Simulation summary

DFT (LDA) run on β-Ge3N4 (P63/m), (0001) surface, 7.7 Å film finished: ionization potential (IP) = 6.19 eV